The (110) facet of ScNbCo2 (P4/mmm) (8.6 Å thick layer) was studied in PBEsol, where its work function φ equals 3.90 eV. Within PBEsol, the (10-10) facet of ordered W1.5Mo1.5Al (R32) (4.0 Å thick layer) is found to have a work function φ of 4.30 eV. Within PBEsol, the (100) surface of TaNb2Al9 (C2/m) (12.8 Å film) is found to have a work function φ of 4.17 eV. The (001) facet of Rh2Sn (Pnma) (16.0 Å thick layer) was studied in optB86b-vdW, where its work function φ equals 4.75 eV. Within optB88-vdW, a (10-10) film of Ta2NbP3 (about 10 Å thick ({11-20} on the underlying hexagonal axes), with W for the outermost Ta) is found to have a work function φ of 4.65 eV. The (001) facet of IrCo (I41/amd) (7.4 Å thick layer) was studied in HISS (remark: doubtful), where its work function φ equals 4.99 eV. Within LDA, the (001) facet of RhCo (P2/m) (12.6 Å thick layer) is found to have a work function φ of 5.18 eV. The (101) surface of TiRh5Ga4 (P4/mmm) (11.5 Å film) was studied in HSE06, where its work function φ equals 4.04 eV. Within HSE06, the (10-10) facet of Hf2CrB6 (P6/mmm) (18.4 Å thick layer) (remark: doubtful) is found to have a work function φ of 4.37 eV. The (110) facet of ZrAg5 (P4/mmm) (6.2 Å thick layer) was studied in r2SCAN, where its work function φ equals 4.09 eV. Within MS-B86bl, the (100) surface of NbCrTe5 (P21/m) (8.8 Å film) is found to have a work function φ of 4.82 eV. Within r2SCAN, the (101) facet of ordered Mg0.2Zn0.8Pt (P4/mmm) (8.5 Å thick layer) is found to have a work function φ of 4.27 eV. The (10-10) surface of Y3ZnGa2 (P-3m1) (4.3 Å film) was studied in HSE06, where its work function φ equals 3.25 eV. The (11-20) facet of RhPt3 (R-3m) (5.5 Å thick layer) was studied in r2SCAN, where its work function φ equals 5.32 eV. Within HSE06, the (110) facet of TaPt8 (I4/mmm) (17.7 Å thick layer) is found to have a work function φ of 5.35 eV. Within HSE06, the (100) facet of WRh3 (Pmmn) (6.5 Å thick layer) is found to have a work function φ of 5.16 eV. Within r2SCAN+SOC, the (010) surface of Ca3Pd2Au (Cmmm) (14.8 Å film) is found to have a work function φ of 2.76 eV. The (11-20) surface of Rh2Zn4GeSi (P-6m2) (8.1 Å film) was studied in HSE06, where its work function φ equals 4.74 eV. Within r2SCAN+rVV10, the (100) facet of tetragonal Heusler MnRh2Sb (6.1 Å thick layer) is found to have a work function φ of 4.50 eV. Within HISS, the (110) facet of MnCu3Al4 (P4/mmm) (4.1 Å thick layer) is found to have a work function φ of 4.29 eV. Within BEEF-vdW, the (010) surface of Pd8Zn3P2 (Cmmm) (12.7 Å film) is found to have a work function φ of 5.30 eV. Within HSE06, the (001) surface of Ca4IrCu (C2/c) (10.6 Å film) is found to have a work function φ of 2.73 eV. Within MS0, the (11-20) facet of BaInTeO6 (P312) (8.2 Å thick layer) is found to have a work function φ of 7.12 eV. The (110) facet of ordered Hf0.5Ti0.5Si2 (Pmma) (7.6 Å thick layer) was studied in LDA, where its work function φ equals 4.25 eV.